Calculated properties

PET-OMat-S (machine-learned potential) gives Mo₂Ag₃Co₃ [Amm2] (+1.5% uniaxial strain along [010]) a cell volume per atom of 14.8 Å3/atom. r2SCAN gives CrMo₂C₂ [R3̄m] a density of states within about 0.2 eV of the Fermi energy of 0.489 states/eV per atom, a spin polarisation in the vicinity of the Fermi level of -7.16 % and a largest atomic spin magnetic moment of 2.123 μB.